Simulation summary

crystal; space group; functional; remark; calculated lowest direct bandgap [eV]
K3HoSi2O7; #193; HSE; 4f levels left out; 5.35